| crystal | system | functional | remark | result |
|---|---|---|---|---|
| α-cristobalite SiO2(101) surface with 4.9 single silanol groups per nm² | band of the skeletal bend at C bonded to Mo and O (mixed with the skeletal bend at Mo bonded to five C and O; the highest in wavenumber of 4 such; 2 modes per cell) at the reacting site after the step Mo(CO)6 → Mo(CO)5* + CO, 1.6 nm² supercell | r2SCAN+rVV10 | not checked against measurements; the product may have lower forms | infrared intensity I⊥ (per cell, field perpendicular to the surface plane) 11 km/mol |
| sphalerite-type Zn0.67Mg0.33O with Y occupying 4.17% of the cation sublattice and compensating vacancies occupying 2.08% of it | stress-free, Zn29Mg16Y2O48 SQS supercell, one configuration | HSE06 on r2SCAN+rVV10 geometries | not checked against measurements | VBM relative to wurtzite, aligned at the anions -0.04 eV; CBM relative to wurtzite CBM (aligned at the anions) -0.13 eV |
| LaCl(SH)⁺ formation from gas-phase LaCl2(SH) (e⁻ + LaCl2(SH) → LaCl(SH)⁺ + Cl + 2e⁻) | - | ωB97M-V//ωB97X-D3(BJ) | not checked against measurements | 0 K thermochemical limit for the reaction 11.12 eV |
| a-Al2O3 slab with 7.2 surface OH per nm² | reaction O-H* + Ru(EtCp)2 → O-Ru(EtCp)* + EtCpH (Ru(EtCp)2 = bis(ethylcyclopentadienyl)ruthenium), 1.11 nm² surface unit cell | rev-vdW-DF2//r2SCAN+rVV10 | r2SCAN+rVV10 missed its lab check on barriers; includes a surface proton's move; one patch of a glass that a learned potential made; the slab has a lower form | activation barrier from the adsorbed state 1.93 eV |
| second transition state in the aqueous cleavage of the In-P bond of InCl2(H2O)-PH2 (a cluster model of InP) by acid hydrolysis with H3O⁺ | 3 further explicit waters, etchant at 1 mol/L, hydrolysis; at this point: In-P breaks | ωB97M-V/SMD//B3LYP-D4 | - | Wiberg bond index of the In–P bond to the leaving group 0.09; partial charge on the central In from IAO population analysis 1.34 e; IAO atomic charge on the departing P atom 0.06 e |
| Br⁻ production by DEA to gas-phase MnOBr2 with MnOBr as the neutral fragment | - | ωB97M-V//ωB97X-D3(BJ) | not checked against measurements; spin-contaminated | 0 K thermochemical limit for the reaction -1.21 eV |
| amorphous In-Ga-Zn-O (In:Ga:Zn = 1:2:1) | O atom (bonded to 3 Ga; 3.45 Å from the defect) at an O vacancy (charge +2; the missing O was bonded to 2 Ga and 1 Zn; nearest metals Zn at 2.1 Å, Ga at 2.7 Å, Ga at 2.9 Å, Ga at 3.3 Å and Ga at 3.3 Å) | DFT-r2SCAN | not checked against measurements; a learned potential made the glass; includes a lasting rearrangement of the glass; without the cell's charged background, about 0.2 eV higher per unit of positive charge; with the core hole its sign may differ | O 1s BE shift (initial state only) vs. mean O BE of the defect-free film 0.40 eV; defect-induced initial-state shift in the O 1s binding energy of the same atom 0.17 eV |
| CH3I on the Si-terminated C49-TiSi2(021) surface (a < c < b) | - | r2SCAN+rVV10//rev-vdW-DF2 | the same calculation in rev-vdW-DF2 missed its lab check on binding energies | free energy of adsorption with harmonic vibrational contributions at 200 °C and 10 Pa 0.58 eV; free energy of adsorption with harmonic vibrational contributions at 300 °C and 10 Pa 0.81 eV; free energy of adsorption with harmonic vibrational contributions at 400 °C and 10 Pa 1.03 eV |
| solid Co(C5Me5)2 | molecular crystal, space group Cmce, 2 formula units per primitive cell | rev-vdW-DF2 | this method missed its lab check on differences between like compounds; the crystal has an imaginary mode | vibrational zero-point energy of the vapour relative to the solid -4.0 kJ mol⁻¹ |
| the reactant complex of the gas-phase reaction MoOF4 + cyclo[OSiH2OSiH2OSiH2OSiH2] → MoO(OSiH2OSiH2OSiH2OSiH2F)F3 | singlet; second reactant: a molecular model of a siloxane ring of four Si; surface modeled: silica | r2SCAN-D4//ωB97X-D3(BJ) | not checked against measurements | ΔH(298 K) relative to separated reactants -51.2 kJ mol⁻¹ |
| amorphous oxide of In and Zn in the atomic ratio 1:2 | In atom (bonded to 5 O and 1 H; to 5 O without the defect; 2.12 Å from the defect) at an O vacancy holding one H (charge +1; as H on metal; the missing O was bonded to 2 In and 2 Zn; nearest metals Zn at 2.0 Å, Zn at 2.1 Å, In at 2.1 Å, In at 2.4 Å and Zn at 3.4 Å) | DFT-r2SCAN | not checked against measurements; a learned potential made the glass; without the cell's charged background, about 0.2 eV higher per unit of positive charge; with the core hole its sign may differ | In 1s BE shift (initial state only) vs. mean In BE of the defect-free film 0.22 eV; defect-induced initial-state shift in the In 1s binding energy of the same atom 0.42 eV |
| α-AlF3(01-12) plus one AlF3 unit | reaction Al(CH3)2* + F* → AlF(CH3)2(g) at the added Al atom (originally bonded to 5 F), surface unit cell of 1.92 nm² | HSE06-D3(BJ)//r2SCAN+rVV10 | not checked against measurements | etch product desorption energy 2.77 eV |
| amorphous Si3N4 with surface densities of 4.3 NH2 and 4.3 NH per nm² | HfCl4 adsorbed on a full inhibitor layer of butanoic acid (bound by nPrCOOH + NH2* → C4H7O2* + NH3; 4.3 per nm²), less one molecule per cell,, cell footprint 1.16 nm², gas pressure set to 10 Pa | transition-state theory on rev-vdW-DF2//r2SCAN+rVV10 | not checked against measurements; one patch of a glass that a learned potential made; the slab has a lower form; with estimated vibrations | common logarithm of the fraction of sites occupied by the intact molecule at equilibrium at 250 °C, disregarding reactions -1.7 |
| C-covered Ir(111) surface (atomic C adlayer) | 1.03 nm² surface supercell | r2SCAN+rVV10//rev-vdW-DF2 | a forced packing, past saturation; lies above a mixture of thinner and denser layers in rev-vdW-DF2 | E_form per adsorbate (mean, 13.6 nm⁻², reference states CH4(g), H2(g)) 3.06 eV |
| tetragonal (P42/nmc) ZrO2 with Al on 12.5% of the cation sites, Si on 6.25% of the cation sites and compensating vacancies on 3.12% of the O sites | stress-free, one quasi-random Zr26Al4Si2O62 cell | r2SCAN+rVV10 | - | V per cation 32.55 Å3 |
| Ti(NMe2)4 adsorbed on bare β-Ga2O3(010) | 0.73 intact molecules per nm² | rev-vdW-DF2//r2SCAN+rVV10 | not checked against measurements; partly dissociated, with a bond stretched by over 18%; the surface is metastable, as it has a lower form; a bond of the surface opens | adsorption energy (negative if bound) -4.35 eV |